Calculated properties

RPBE ΔSCF on r²SCAN+rVV10 geometries gives a surface Ir atom (bonded to 9 Ir, and to Cl of the adsorbate; level with the adsorbate-free surface's top heavy atom; one of 4 alike) beside reacted MoOCl4 (split into Cl3MoO (on Ir) and Cl (on Ir)) on bare Ir(111) (coverage 0.98 per nm²) (remark: its lab check passed, but had no case like this; other products may be lower) a binding energy of the Ir 4f7/2 photoemission line (zero at the Fermi level, calibrated using one measured line) of 60.48 eV and an Ir 4f7/2 CLS relative to the substrate component of -0.33 eV.